Simulation summary

DFT-r2SCAN predicts that Ba2AuZn3Al4 (space group P-4m2, no. 115) has a width of hyperbolic range of 0.00 eV and a mean interband ε2 from 800 to 2500 nm of 26.
DFT-r2SCAN predicts that Sc6IrCu5 (space group Cmmm, no. 65) has a width of hyperbolic range of 0.00 eV and a mean interband ε2 from 800 to 2500 nm of 22.
DFT-r2SCAN predicts that LaCu3Ga2 (space group P63/mmc) has a width of hyperbolic range of 0.00 eV and a mean interband ε2 from 800 to 2500 nm of 33.
DFT-r2SCAN gives TaAgAu2 (space group R3m) a width of hyperbolic range of 0.00 eV and a mean interband ε2 from 800 to 2500 nm of 44.
DFT-r2SCAN gives VW2Mo3 (space group Cmmm, no. 65) a width of hyperbolic range of 0.00 eV and a mean interband ε2 from 800 to 2500 nm of 32.
DFT-r2SCAN predicts that WPd14Cu (space group P4/mmm, no. 123) has a width of hyperbolic range of 0.00 eV and a mean interband ε2 from 800 to 2500 nm of 72.
DFT-r2SCAN predicts that MgNiCu2 (space group P4/mmm, no. 123) has a width of hyperbolic range of 0.00 eV and a mean interband ε2 from 800 to 2500 nm of 34.
DFT-r2SCAN gives ScCo2SiB (space group I4mm, no. 107) a width of hyperbolic range of 0.00 eV and a mean interband ε2 from 800 to 2500 nm of 25.
DFT-r2SCAN predicts that La2PdZn3Ga4 (space group P-4m2) has a width of hyperbolic range of 0.00 eV and a mean interband ε2 from 800 to 2500 nm of 33.
DFT-r2SCAN predicts that Sr2Mg3Cd (space group R-3m) has a width of hyperbolic range of 0.00 eV and a mean interband ε2 from 800 to 2500 nm of 35.
DFT-r2SCAN gives PdZn3 (space group Pmmn) a width of hyperbolic range of 0.00 eV and a mean interband ε2 from 800 to 2500 nm of 25.
DFT-r2SCAN gives Sr3Ag3In8 (space group Immm) a width of hyperbolic range of 0.00 eV and a mean interband ε2 from 800 to 2500 nm of 38.
DFT-r2SCAN predicts that Y6AuSe3S2 (space group C2/m, no. 12) has a width of hyperbolic range of 0.00 eV and a mean interband ε2 from 800 to 2500 nm of 28.
DFT-r2SCAN gives Ti2PtAuAl2 (space group P-6m2, no. 187) a width of hyperbolic range of 0.00 eV and a mean interband ε2 from 800 to 2500 nm of 30.
DFT-r2SCAN predicts that SrIr5Zn7 (space group Imm2, no. 44) has a width of hyperbolic range of 0.00 eV and a mean interband ε2 from 800 to 2500 nm of 49.
DFT-r2SCAN gives Pd5PtAs (space group P4/mmm, no. 123) a width of hyperbolic range of 0.00 eV and a mean interband ε2 from 800 to 2500 nm of 45.
DFT-r2SCAN predicts that LaNiSi (space group I41md, no. 109) has a width of hyperbolic range of 0.00 eV and a mean interband ε2 from 800 to 2500 nm of 39.
DFT-r2SCAN predicts that La2Pd15Au2 (space group R-3m) has a width of hyperbolic range of 0.00 eV and a mean interband ε2 from 800 to 2500 nm of 42.
DFT-r2SCAN gives ScMg4Ag5 (space group P4/mmm, no. 123) a width of hyperbolic range of 0.00 eV and a mean interband ε2 from 800 to 2500 nm of 29.
DFT-r2SCAN predicts that Mg8PdCu2 (space group C2/m) has a width of hyperbolic range of 0.00 eV and a mean interband ε2 from 800 to 2500 nm of 40.
DFT-r2SCAN gives Ga5Al7 (space group C2/m, no. 12) a width of hyperbolic range of 0.00 eV and a mean interband ε2 from 800 to 2500 nm of 119.
DFT-r2SCAN gives SrLaRh2Ga4 (space group Amm2, no. 38) a width of hyperbolic range of 0.00 eV and a mean interband ε2 from 800 to 2500 nm of 36.
DFT-r2SCAN predicts that Ba2SrPd2 (space group Immm, no. 71) has a width of hyperbolic range of 0.00 eV and a mean interband ε2 from 800 to 2500 nm of 20.
DFT-r2SCAN predicts that Sc3RhGa12 (space group P4/mmm, no. 123) has a width of hyperbolic range of 0.00 eV and a mean interband ε2 from 800 to 2500 nm of 56.
DFT-r2SCAN predicts that CoSn4 (space group Fdd2, no. 43) has a width of hyperbolic range of 0.00 eV and a mean interband ε2 from 800 to 2500 nm of 48.
DFT-r2SCAN predicts that CaAg3 (space group R-3m) has a width of hyperbolic range of 0.00 eV and a mean interband ε2 from 800 to 2500 nm of 38.
DFT-r2SCAN predicts that Zn11In3 (space group Immm, no. 71) has a width of hyperbolic range of 0.00 eV and a mean interband ε2 from 800 to 2500 nm of 82.
DFT-r2SCAN gives Sc2ZnGa8 (space group P4/mmm) a width of hyperbolic range of 0.00 eV and a mean interband ε2 from 800 to 2500 nm of 61.
DFT-r2SCAN predicts that YPdGa (space group P-6m2, no. 187) has a width of hyperbolic range of 0.00 eV and a mean interband ε2 from 800 to 2500 nm of 34.
DFT-r2SCAN gives TiMo3 (space group P21/m) a width of hyperbolic range of 0.00 eV and a mean interband ε2 from 800 to 2500 nm of 57.
DFT-r2SCAN gives Y3ScRh8 (space group R3m, no. 160) a width of hyperbolic range of 0.00 eV and a mean interband ε2 from 800 to 2500 nm of 61.
DFT-r2SCAN predicts that Mg8Zn2Sn (space group C2/m, no. 12) has a width of hyperbolic range of 0.00 eV and a mean interband ε2 from 800 to 2500 nm of 56.